InGaZnO₄ (amorphous, quench rate = 3 K/ps), Ga atom (bonded to 4 O; 2.91 Å from the defect) at an O vacancy holding two H (charge 0; as two H on metals; the missing O was bonded to 2 In and 1 Ga; nearest metals Ga at 1.9 Å, In at 2.0 Å, In at 2.5 Å, Zn at 3.1 Å and Ga at 3.4 Å) / HSE06 on r2SCAN geometries (remark: such values missed their lab check; a learned potential made the glass; the sign means little, as η is near 1) / C_Q (e²qQ/h) of ⁷¹Ga -25.0 MHz